1. δ′-niobium mononitride, neutral Nb-site vacancy (V(Nb)), 36-atom supercell: PBEsol DOS near E_F (about ±0.4 eV) 0.264 states/eV per atom
2. rock-salt LaSb (Fm-3m), neutral Sb interstitial, 32-atom cell, La-rich: r2SCAN ΔE_f 6.17 eV
3. HfSn2Te3Se3, two-dimensional (2D) nanosheet: LDA (remark: doubtful) work function 5.61 eV
4. W2MoSi6 (C222, no. 21), (001) surface, 6.6-Å-thick slab: r2SCAN+rVV10 work function 4.26 eV
5. ordered W0.25Mo0.75Se2 (P-6m2, no. 187), neutral Mo-site vacancy (V(Mo)) (site 1 of 2), vs. pure elements, 36 atoms/cell: LDA (remark: doubtful: it includes the strain energy of another functional's geometry) ΔE_f 5.34 eV
6. BaSr2PbO (P4/mmm, no. 123): PBEsol highest zone-center phonon frequency of the computed cell 254.6 1/cm, mixing enthalpy with respect to Pm-3m Ba3PbO and Pm-3m Sr3PbO 23.16 meV atom⁻¹
7. Li2MnCoP2 (P-4m2): revPBE (remark: doubtful) DOS near E_F (about ±0.4 eV) 0.519 states/eV per atom
8. MgPb4SnSe6 (P2/m, no. 10): GLLB-SC directionally averaged hole effective mass (harmonic mean) 0.120 m_e